Sr2Rh (space group Fm-3m) by the RPA on a second structure type (on r2SCAN's orbitals) -> relative energy of the rutile form by the RPA 9 meV per atom, absolute RPA energy difference from the rutile form 9 meV per atom